DFT results

r²SCAN predicts that Sn3Sc in Cmcm has a volume of 24.7 Å³ per atom. r2SCAN+U shifted to the HSE06 gap predicts that MnSiO3 clinopyroxene has a refractive index at long wavelengths of 1.72, an electronic permittivity of 2.95, a refractive index at 589 nm of 1.74, a birefringence at long wavelengths of 0.029, a birefringence at 589 nm of 0.030 and a Abbe number of 56. In the lab, MnSiO3 (rhodonite, P-1) shows a refractive index of 1.733 (at 589 nm) and a size of the birefringence of 0.013 (single crystal, at 589 nm). r²SCAN gives Zn4Pt2La in P42/mnm a states at Fermi level with spin-orbit coupling of 0.40 per eV per atom and a cohesive energy with spin-orbit coupling of 3.58 eV/atom. r²SCAN gives Cu2O4Se in P21/c a mean Bader basin volume (Cu) of 11.1 Å³, a mean Bader basin volume (Se) of 15.2 Å³ and a mean Bader basin volume (O) of 12.7 Å³.